DFT results

According to MVS, BeMg3S3Se (R3m) has an orientationally averaged effective hole mass (harmonic average) of 0.691 m0.
At the r2SCAN+D3(BJ) level, La4Pt4IBr3 (Cm) shows a ρ of 7.786 g/cm^3, an average nearest-neighbor distance of 2.932 Å, a unit-cell parameter a of 23.49 Å, a b lattice parameter of 4.341 Å, a cell length c of 7.509 Å and a cell angle beta (conventional cell) of 108.5 deg.
According to GGA-PBEsol, B2 LuZn (Pm-3m) has a room-temperature resistivity of 27 μΩ-cm.
At the GGA-PBEsol level, Al4N3P (I-42m) shows an orientationally averaged effective hole mass (harmonic average) of 0.758 m0, a Hill-averaged shear modulus G_H of 86.22 GPa, a Hill-averaged Young's modulus of 218.7 GPa, a second-order elastic constant C11 of 245.7 GPa and a second-order elastic constant C12 of 118.7 GPa.